{"formula": "amorphous multicomponent oxide with In, Ga and Zn cations in a mole ratio of 1:4:1", "case": "O atom (bonded to 1 In and 2 Ga; 3.27 Å from the defect) at an O vacancy (charge +2; the missing O was bonded to 3 Ga; nearest metals Ga at 2.4 Å, Ga at 2.7 Å, Ga at 2.9 Å, Ga at 3.3 Å and Ga at 3.5 Å)", "xc": "r²SCAN", "remark": "not checked against measurements; a learned potential made the glass; without the cell's charged background, about 0.2 eV higher per unit of positive charge; with the core hole its sign may differ", "initial-state O 1s core-level binding energy shift relative to the O average in the defect-free film [eV]": 0.12, "O 1s BE shift (initial state only, same atom, defective minus pristine) [eV]": 0.17}
{"formula": "amorphous indium zinc oxide with an atomic In:Zn ratio of 1:1", "case": "O atom (neighbours In at 2.01 Å (which has 4 O), In at 2.07 Å (6 O), In at 2.10 Å (6 O)), undefected host, quenched structure no. 7", "xc": "r²SCAN", "remark": "not checked against measurements; a learned potential made the glass", "initial-state O 1s core-level binding energy shift relative to the O average in the defect-free film [eV]": -0.12}
{"formula": "amorphous indium zinc oxide with an atomic In:Zn ratio of 1:2", "case": "O atom (bonded to 2 In and 2 Zn; 2.86 Å from the defect) at an O vacancy holding two H (charge 0; as two H on metals; the missing O was bonded to 1 In and 3 Zn; nearest metals Zn at 1.9 Å, Zn at 2.0 Å, In at 2.1 Å, Zn at 2.7 Å and Zn at 2.9 Å)", "xc": "r²SCAN", "remark": "not checked against measurements; a learned potential made the glass; with the core hole its sign may differ", "initial-state O 1s core-level binding energy shift relative to the O average in the defect-free film [eV]": 0.24, "O 1s BE shift (initial state only, same atom, defective minus pristine) [eV]": 0.09}
{"formula": "amorphous InGaZnO4 (cooled at 3 K/ps)", "case": "O atom (bonded to 1 In and 2 Ga; 2.58 Å from the defect) at an O vacancy with one H 2.9 Å away (charge -1; as H on metal; the missing O was bonded to 3 In; the metals nearest to the vacant site are In at 1.9 Å, In at 1.9 Å, In at 2.0 Å, Zn at 2.9 Å and Ga at 3.5 Å)", "xc": "r²SCAN", "remark": "not checked against measurements; a learned potential made the glass; metals trap two of the electrons, and in HSE06 such forms are almost never as stable as charge +1; includes a lasting rearrangement of the glass; without the cell's charged background, about 0.2 eV higher per unit of positive charge; with the core hole its sign may differ", "initial-state O 1s core-level binding energy shift relative to the O average in the defect-free film [eV]": 0.26, "O 1s BE shift (initial state only, same atom, defective minus pristine) [eV]": -0.10}
{"formula": "amorphous multicomponent oxide with In, Ga and Zn cations in a mole ratio of 4:1:1", "case": "O atom (bonded to 3 In and 1 Zn; 3.24 Å from the defect) at interstitial H (charge -1; as a hydroxyl; nearest metals Zn at 2.4 Å, In at 2.7 Å, In at 3.1 Å, Ga at 3.1 Å and Ga at 3.2 Å)", "xc": "r²SCAN", "remark": "not checked against measurements; a learned potential made the glass; it may ionize in a larger cell; metals trap two of the electrons, and in HSE06 such forms are almost never as stable as charge +1; includes a lasting rearrangement of the glass; without the cell's charged background, about 0.2 eV higher per unit of positive charge; with the core hole its sign may differ", "initial-state O 1s core-level binding energy shift relative to the O average in the defect-free film [eV]": 0.09, "O 1s BE shift (initial state only, same atom, defective minus pristine) [eV]": 0.20}
{"formula": "amorphous multicomponent oxide with In, Ga and Zn cations in a mole ratio of 10:1:1", "case": "O atom (bonded to 3 In; 3.06 Å from the defect) at an O vacancy holding one H (charge +1; as H on metal; the missing O was bonded to 2 In and 1 Ga; nearest metals Ga at 2.0 Å, In at 2.3 Å, In at 2.7 Å, Zn at 3.7 Å and Ga at 3.8 Å)", "xc": "r²SCAN", "remark": "not checked against measurements; a learned potential made the glass; without the cell's charged background, about 0.2 eV higher per unit of positive charge; with the core hole its sign may differ", "initial-state O 1s core-level binding energy shift relative to the O average in the defect-free film [eV]": 0.41, "O 1s BE shift (initial state only, same atom, defective minus pristine) [eV]": 0.31}
{"formula": "amorphous multicomponent oxide with In, Ga and Zn cations in a mole ratio of 3:2:1", "case": "O atom (bonded to 3 In and 1 Zn; 3.44 Å from the defect) at an O vacancy with one H 2.8 Å away (charge -1; as H on metal; the missing O was bonded to 4 In; the metals nearest to the vacant site are In at 1.7 Å, In at 2.0 Å, In at 2.2 Å, In at 2.4 Å and Ga at 3.4 Å)", "xc": "r²SCAN", "remark": "not checked against measurements; a learned potential made the glass; it may ionize in a larger cell; metals trap two of the electrons, and in HSE06 such forms are almost never as stable as charge +1; without the cell's charged background, about 0.2 eV higher per unit of positive charge; with the core hole its sign may differ", "initial-state O 1s core-level binding energy shift relative to the O average in the defect-free film [eV]": -0.20, "O 1s BE shift (initial state only, same atom, defective minus pristine) [eV]": -0.28}
{"formula": "amorphous In-Zn oxide (In:Zn = 2:1)", "case": "O atom (bonded to 2 In and 2 Zn; 3.73 Å from the defect) at interstitial H (charge +1; as a hydroxyl; nearest metals Zn at 2.4 Å, In at 2.6 Å, In at 2.8 Å, In at 2.8 Å and In at 3.4 Å)", "xc": "r²SCAN", "remark": "not checked against measurements; a learned potential made the glass; includes a lasting rearrangement of the glass; without the cell's charged background, about 0.2 eV higher per unit of positive charge; with the core hole its sign may differ", "initial-state O 1s core-level binding energy shift relative to the O average in the defect-free film [eV]": -0.07, "O 1s BE shift (initial state only, same atom, defective minus pristine) [eV]": -0.08}
{"formula": "amorphous multicomponent oxide with In, Ga and Zn cations in a mole ratio of 1:2:1", "case": "O atom (bonded to 1 In, 1 Ga and 2 Zn; to 1 In, 1 Ga and 1 Zn without the defect; 3.97 Å from the defect) at interstitial H (charge -1; as H on metal; nearest metals Ga at 1.6 Å, Zn at 2.2 Å, Zn at 2.6 Å, Ga at 3.1 Å and Ga at 3.2 Å)", "xc": "r²SCAN", "remark": "not checked against measurements; a learned potential made the glass; usually not the lowest form at this charge; includes a lasting rearrangement of the glass; without the cell's charged background, about 0.2 eV higher per unit of positive charge; with the core hole its sign may differ", "initial-state O 1s core-level binding energy shift relative to the O average in the defect-free film [eV]": -0.49, "O 1s BE shift (initial state only, same atom, defective minus pristine) [eV]": 0.13}
{"formula": "non-crystalline In2O3", "case": "O atom (bonded to 3 In; to 4 In without the defect; 3.49 Å from the defect) at interstitial H (charge -1; as a hydroxyl; nearest metals In at 2.5 Å, In at 2.6 Å, In at 2.8 Å, In at 2.9 Å and In at 3.3 Å)", "xc": "r²SCAN", "remark": "not checked against measurements; a learned potential made the glass; it may ionize in a larger cell; metals trap two of the electrons, and in HSE06 such forms are almost never as stable as charge +1; without the cell's charged background, about 0.2 eV higher per unit of positive charge; with the core hole its sign may differ", "initial-state O 1s core-level binding energy shift relative to the O average in the defect-free film [eV]": -0.07, "O 1s BE shift (initial state only, same atom, defective minus pristine) [eV]": -0.78}
{"formula": "amorphous indium gallium oxide with an atomic In:Ga ratio of 2:1", "case": "O atom (bonded to 3 In; to 4 In without the defect; 3.84 Å from the defect) at an O vacancy (charge +2; the missing O was bonded to 4 In; nearest metals In at 2.2 Å, In at 2.3 Å, In at 2.3 Å, In at 2.5 Å and In at 3.6 Å)", "xc": "r²SCAN", "remark": "not checked against measurements; a learned potential made the glass; without the cell's charged background, about 0.2 eV higher per unit of positive charge; with the core hole its sign may differ", "initial-state O 1s core-level binding energy shift relative to the O average in the defect-free film [eV]": 0.06, "O 1s BE shift (initial state only, same atom, defective minus pristine) [eV]": -0.06}
{"formula": "amorphous gallium zinc oxide with an atomic Ga:Zn ratio of 1:5", "case": "O atom (bonded to 1 Ga and 3 Zn; 3.72 Å from the defect) at interstitial H (charge -1; as a hydroxyl; nearest metals Zn at 2.5 Å, Zn at 2.5 Å, Zn at 3.3 Å, Zn at 3.4 Å and Zn at 3.6 Å)", "xc": "r²SCAN", "remark": "not checked against measurements; a learned potential made the glass; it may ionize in a larger cell; metals trap two of the electrons, and in HSE06 such forms are almost never as stable as charge +1; without the cell's charged background, about 0.2 eV higher per unit of positive charge; with the core hole its sign may differ", "initial-state O 1s core-level binding energy shift relative to the O average in the defect-free film [eV]": 0.18, "O 1s BE shift (initial state only, same atom, defective minus pristine) [eV]": -0.08}
{"formula": "amorphous multicomponent oxide with In, Ga and Zn cations in a mole ratio of 1:1:4", "case": "O atom (bonded to 1 Ga and 3 Zn; 2.94 Å from the defect) at an O vacancy with one H 2.1 Å away (charge -1; as H on metal; the missing O was bonded to 1 Ga and 2 Zn; the metals nearest to the vacant site are Ga at 1.5 Å, Zn at 1.6 Å, Zn at 1.9 Å, Ga at 3.3 Å and Zn at 3.4 Å)", "xc": "r²SCAN", "remark": "not checked against measurements; a learned potential made the glass; it may ionize in a larger cell; metals trap two of the electrons, and in HSE06 such forms are almost never as stable as charge +1; without the cell's charged background, about 0.2 eV higher per unit of positive charge; with the core hole its sign may differ", "initial-state O 1s core-level binding energy shift relative to the O average in the defect-free film [eV]": 0.28, "O 1s BE shift (initial state only, same atom, defective minus pristine) [eV]": 0.02}
{"formula": "amorphous indium gallium oxide with an atomic In:Ga ratio of 1:2", "case": "O atom (bonded to 1 In and 2 Ga; 2.94 Å from the defect) at an O vacancy with two H 3.5 and 4.1 Å away (charge 0; as two H on metals; the missing O was bonded to 1 In and 2 Ga; the metals nearest to the vacant site are Ga at 2.0 Å, In at 2.0 Å, Ga at 2.3 Å, In at 3.0 Å and In at 3.5 Å)", "xc": "r²SCAN", "remark": "not checked against measurements; a learned potential made the glass; with the core hole its sign may differ", "initial-state O 1s core-level binding energy shift relative to the O average in the defect-free film [eV]": 0.17, "O 1s BE shift (initial state only, same atom, defective minus pristine) [eV]": 0.23}
{"formula": "amorphous gallium zinc oxide with an atomic Ga:Zn ratio of 1:1", "case": "O atom (bonded to 3 Ga; 2.66 Å from the defect) at an O vacancy with one H 2.4 Å away (charge -1; as H on metal; the missing O was bonded to 1 Ga and 2 Zn; the metals nearest to the vacant site are Ga at 1.4 Å, Zn at 1.6 Å, Zn at 1.7 Å, Ga at 3.3 Å and Ga at 3.4 Å)", "xc": "r²SCAN", "remark": "not checked against measurements; a learned potential made the glass; metals trap two of the electrons; without the cell's charged background, about 0.2 eV higher per unit of positive charge; with the core hole its sign may differ", "initial-state O 1s core-level binding energy shift relative to the O average in the defect-free film [eV]": 0.35, "O 1s BE shift (initial state only, same atom, defective minus pristine) [eV]": 0.14}
{"formula": "amorphous multicomponent oxide with In, Ga and Zn cations in a mole ratio of 2:1:3", "case": "O atom (bonded to 2 In and 2 Zn; 3.91 Å from the defect) at interstitial H (charge +1; as a hydroxyl; nearest metals Ga at 2.5 Å, In at 2.5 Å, Ga at 2.8 Å, Zn at 2.9 Å and In at 2.9 Å)", "xc": "r²SCAN", "remark": "not checked against measurements; a learned potential made the glass; without the cell's charged background, about 0.2 eV higher per unit of positive charge; with the core hole its sign may differ", "initial-state O 1s core-level binding energy shift relative to the O average in the defect-free film [eV]": -0.42, "O 1s BE shift (initial state only, same atom, defective minus pristine) [eV]": 0.23}
{"formula": "amorphous In-Ga-Zn oxide (In:Ga:Zn = 3:1:2)", "case": "O atom (bonded to 2 In and 2 Zn; 3.04 Å from the defect) at an O vacancy (charge +2; the missing O was bonded to 2 In and 1 Zn; nearest metals Zn at 2.2 Å, In at 2.6 Å, In at 2.6 Å, Zn at 2.9 Å and In at 3.1 Å)", "xc": "r²SCAN", "remark": "not checked against measurements; a learned potential made the glass; without the cell's charged background, about 0.2 eV higher per unit of positive charge; with the core hole its sign may differ", "initial-state O 1s core-level binding energy shift relative to the O average in the defect-free film [eV]": 0.23, "O 1s BE shift (initial state only, same atom, defective minus pristine) [eV]": 0.54}
{"formula": "amorphous multicomponent oxide with In, Ga and Zn cations in a mole ratio of 2:3:1", "case": "O atom (bonded to 2 In, 1 Ga and 1 Zn; 3.91 Å from the defect) at an O vacancy (charge +2; the missing O was bonded to 1 In and 2 Ga; nearest metals Ga at 1.9 Å, In at 2.0 Å, Ga at 2.2 Å, In at 2.9 Å and Ga at 3.6 Å)", "xc": "r²SCAN", "remark": "not checked against measurements; a learned potential made the glass; includes a lasting rearrangement of the glass; without the cell's charged background, about 0.2 eV higher per unit of positive charge; with the core hole its sign may differ", "initial-state O 1s core-level binding energy shift relative to the O average in the defect-free film [eV]": -0.22, "O 1s BE shift (initial state only, same atom, defective minus pristine) [eV]": 0.33}
{"formula": "amorphous In-Ga-Zn oxide (In:Ga:Zn = 3:1:1)", "case": "O atom (bonded to 3 In; 3.68 Å from the defect) at interstitial H (charge -1; as a hydroxyl; nearest metals Zn at 2.4 Å, In at 2.6 Å, Ga at 2.6 Å, In at 2.7 Å and In at 2.9 Å)", "xc": "r²SCAN", "remark": "not checked against measurements; a learned potential made the glass; metals trap two of the electrons, and in HSE06 such forms are almost never as stable as charge +1; includes a lasting rearrangement of the glass; without the cell's charged background, about 0.2 eV higher per unit of positive charge; with the core hole its sign may differ", "initial-state O 1s core-level binding energy shift relative to the O average in the defect-free film [eV]": -0.57, "O 1s BE shift (initial state only, same atom, defective minus pristine) [eV]": -0.02}
{"formula": "amorphous In-Zn oxide (In:Zn = 1:3)", "case": "O atom (bonded to 1 In and 3 Zn; 2.53 Å from the defect) at interstitial H (charge -1; as H on metal; nearest metals Zn at 1.6 Å, Zn at 1.7 Å, Zn at 2.0 Å, Zn at 2.6 Å and Zn at 3.4 Å)", "xc": "r²SCAN", "remark": "not checked against measurements; a learned potential made the glass; usually not the lowest form at this charge; without the cell's charged background, about 0.2 eV higher per unit of positive charge; with the core hole its sign may differ", "initial-state O 1s core-level binding energy shift relative to the O average in the defect-free film [eV]": -0.26, "O 1s BE shift (initial state only, same atom, defective minus pristine) [eV]": -0.30}
{"formula": "amorphous multicomponent oxide with In, Ga and Zn cations in a mole ratio of 2:1:2", "case": "O atom (bonded to 2 In and 1 Zn; 2.66 Å from the defect) at interstitial H (charge -1; as H on metal; nearest metals Ga at 1.6 Å, Ga at 1.9 Å, Zn at 3.1 Å, In at 3.1 Å and Ga at 3.4 Å)", "xc": "r²SCAN", "remark": "not checked against measurements; a learned potential made the glass; usually not the lowest form at this charge; includes a lasting rearrangement of the glass; without the cell's charged background, about 0.2 eV higher per unit of positive charge; with the core hole its sign may differ", "initial-state O 1s core-level binding energy shift relative to the O average in the defect-free film [eV]": -0.14, "O 1s BE shift (initial state only, same atom, defective minus pristine) [eV]": 0.75}
{"formula": "amorphous In-Ga oxide (In:Ga = 1:1)", "case": "O atom (bonded to 1 In and 2 Ga; 3.61 Å from the defect) at an O vacancy holding one H (charge +1; as H on metal; the missing O was bonded to 1 In and 2 Ga; nearest metals Ga at 1.9 Å, In at 2.2 Å, Ga at 2.4 Å, Ga at 2.9 Å and Ga at 3.5 Å)", "xc": "r²SCAN", "remark": "not checked against measurements; a learned potential made the glass; without the cell's charged background, about 0.2 eV higher per unit of positive charge; with the core hole its sign may differ", "initial-state O 1s core-level binding energy shift relative to the O average in the defect-free film [eV]": 0.36, "O 1s BE shift (initial state only, same atom, defective minus pristine) [eV]": 0.07}
{"formula": "amorphous multicomponent oxide with In, Ga and Zn cations in a mole ratio of 2:1:1", "case": "O atom (neighbours Ga at 1.93 Å (which has 4 O), Zn at 1.95 Å (4 O), In at 2.14 Å (6 O); 2.53 Å from the defect) at an O vacancy holding one H (charge -1; as H on metal; the missing O was bonded to 1 In, 1 Ga and 1 Zn; nearest metals Zn at 1.5 Å, Ga at 1.8 Å, In at 2.0 Å, Ga at 2.7 Å and Zn at 3.5 Å)", "xc": "r²SCAN", "remark": "not checked against measurements; a learned potential made the glass; the structure isn't a minimum in HSE06; it may ionize in a larger cell; metals trap two of the electrons, and in HSE06 such forms are almost never as stable as charge +1; without the cell's charged background, about 0.2 eV higher per unit of positive charge; with the core hole its sign may differ", "initial-state O 1s core-level binding energy shift relative to the O average in the defect-free film [eV]": -0.57, "O 1s BE shift (initial state only, same atom, defective minus pristine) [eV]": -0.75}
{"formula": "amorphous Ga-Zn oxide (Ga:Zn = 2:1)", "case": "O atom (bonded to 2 Ga and 1 Zn; 2.61 Å from the defect) at an O vacancy holding two H (charge +2; as one H on metal and a hydroxyl; the missing O was bonded to 2 Ga and 2 Zn; nearest metals Ga at 1.7 Å, Ga at 2.3 Å, Zn at 2.4 Å, Zn at 2.5 Å and Ga at 3.5 Å)", "xc": "r²SCAN", "remark": "not checked against measurements; a learned potential made the glass; without the cell's charged background, about 0.2 eV higher per unit of positive charge; with the core hole its sign may differ", "initial-state O 1s core-level binding energy shift relative to the O average in the defect-free film [eV]": 0.51, "O 1s BE shift (initial state only, same atom, defective minus pristine) [eV]": 0.26}